| Formula | Space group | Method | Remark | Result | expt. |
|---|---|---|---|---|---|
| Gd4B4O11F2 | C2/c | r2SCAN and HSE06 | - | electronic permittivity 3.44; ionic permittivity 12.8; refractive index 1.86; birefringence 0.041; reflectance below the gap 0.090; electronic polarisability 23.2 Å³ per formula unit | - |
| paraelectric SbSI | - | r2SCAN and r2SCAN+rVV10 | - | electronic permittivity 9.05; ionic permittivity 113; refractive index 3.01; birefringence 0.949; reflectance below the gap 0.251; electronic polarisability 15.7 Å³ per formula unit | SbSI (phase not stated): electronic permittivity 10 (along c, 295 K), refractive index 3.8 (greatest principal value) |
| hexagonal Cs3Zr2I9 | P63/mmc | DFT-HSE06 | - | electronic permittivity 4.27; refractive index 2.07; birefringence 0.163; reflectance below the gap 0.121; electronic polarisability 73.7 Å³ per formula unit | - |
| SrCaTe2 | R-3m | DFT-HSE06 | - | electronic permittivity 5.57; refractive index 2.36; birefringence 0.004; reflectance below the gap 0.164; electronic polarisability 19.8 Å³ per formula unit | - |
| mawbyite (PbFe2(AsO4)2(OH)2) | - | DFT-HSE06 | - | electronic permittivity 3.94; refractive index 1.99; birefringence 0.098; reflectance below the gap 0.109; electronic polarisability 23.4 Å³ per formula unit | PbFe2(AsO4)2(OH)2 (carminite, Cccm): refractive index 2.05 (at 589 nm, middle principal value, natural mineral, Cornwall), size of the birefringence 0.01 (single crystal, at 589 nm) |
| Cd5(BO3)3F | Cm | DFT-r2SCAN | - | electronic permittivity 3.42; ionic permittivity 8.74; refractive index 1.85; birefringence 0.074; reflectance below the gap 0.089; electronic polarisability 23.0 Å³ per formula unit | - |
| FeSnF6 | P-1 | DFT-HSE06 | - | electronic permittivity 2.19; refractive index 1.48; birefringence 0.014; reflectance below the gap 0.037; electronic polarisability 7.45 Å³ per formula unit | - |
| monoclinic Cd2P3Cl | C2/c | DFT-HSE06 | - | electronic permittivity 7.12; refractive index 2.67; birefringence 0.226; reflectance below the gap 0.207; electronic polarisability 21.7 Å³ per formula unit | - |
| triclinic KGdMo2O8 | - | DFT-HSE06 | - | electronic permittivity 3.43; refractive index 1.85; birefringence 0.089; reflectance below the gap 0.089; electronic polarisability 18.5 Å³ per formula unit | - |
| orthorhombic BaHfS3 | Pnma | DFT-HSE06 | - | electronic permittivity 7.04; refractive index 2.65; birefringence 0.014; reflectance below the gap 0.205; electronic polarisability 19.7 Å³ per formula unit | - |
| orthorhombic BaYAuTe2Se | Cmcm | DFT-HSE06 | - | electronic permittivity 8.07; refractive index 2.84; birefringence 0.107; reflectance below the gap 0.230; electronic polarisability 29.8 Å³ per formula unit | - |
| Y3AlO6 | R-3 | DFT-r2SCAN | - | electronic permittivity 3.67; ionic permittivity 8.47; refractive index 1.92; birefringence 0.013; reflectance below the gap 0.099; electronic polarisability 14.7 Å³ per formula unit | - |
| orthorhombic Mg6FeVO8 | Cmmm | DFT-HSE06 | - | electronic permittivity 3.48; refractive index 1.86; birefringence 0.018; reflectance below the gap 0.091; electronic polarisability 16.5 Å³ per formula unit | - |
| fluorite-type SrCl2 | - | DFT-HSE06 | - | electronic permittivity 2.75; refractive index 1.66; birefringence 0.000; reflectance below the gap 0.062; electronic polarisability 7.40 Å³ per formula unit | electronic permittivity 2.72 (fluorite, low temperature), refractive index 1.65 (at 589 nm) |
| TaO(PO4) | Pnma | DFT-r2SCAN | has imaginary modes | electronic permittivity 3.41; refractive index 1.85; birefringence 0.083; reflectance below the gap 0.089; electronic polarisability 10.9 Å³ per formula unit; highest polar longitudinal frequency 1251 cm-1 | - |
| CsSmSiS4 | P212121 | DFT-HSE06 | - | electronic permittivity 4.22; refractive index 2.05; birefringence 0.194; reflectance below the gap 0.119; electronic polarisability 23.3 Å³ per formula unit | - |
| hexagonal CaAl2P2 | P63/mmc | DFT-r2SCAN | - | electronic permittivity 9.13; ionic permittivity 4.74; refractive index 3.02; birefringence 0.094; reflectance below the gap 0.253; electronic polarisability 18.6 Å³ per formula unit | - |
| CaV2O6 | C2/m | DFT-r2SCAN | - | electronic permittivity 3.74; ionic permittivity 7.51; refractive index 1.93; birefringence 0.247; reflectance below the gap 0.101; electronic polarisability 14.5 Å³ per formula unit | - |
| monoclinic CaAlH5 | P21/c | DFT-HSE06 | - | electronic permittivity 4.03; refractive index 2.01; birefringence 0.055; reflectance below the gap 0.112; electronic polarisability 8.31 Å³ per formula unit | - |
| cubic TiRhAs | F-43m | DFT-r2SCAN | - | electronic permittivity 17.0; ionic permittivity 7.73; refractive index 4.12; birefringence 0.000; reflectance below the gap 0.371; electronic polarisability 10.1 Å³ per formula unit | - |
| CdZn2O3 | Cc | DFT-HSE06 | - | electronic permittivity 4.15; refractive index 2.04; birefringence 0.013; reflectance below the gap 0.116; electronic polarisability 9.61 Å³ per formula unit | - |
| MgSeO3 | Pnma | DFT-r2SCAN | - | electronic permittivity 3.54; ionic permittivity 5.81; refractive index 1.88; birefringence 0.149; reflectance below the gap 0.093; electronic polarisability 6.22 Å³ per formula unit | - |
| rhombohedral Cd2P2Se6 | R-3 | r2SCAN and r2SCAN+rVV10 | - | electronic permittivity 7.09; ionic permittivity 4.85; refractive index 2.66; birefringence 0.500; reflectance below the gap 0.206; electronic polarisability 39.7 Å³ per formula unit | - |
| monoclinic Mg2TeSe | Cm | DFT-HSE06 | - | electronic permittivity 4.64; refractive index 2.15; birefringence 0.003; reflectance below the gap 0.134; electronic polarisability 15.4 Å³ per formula unit | - |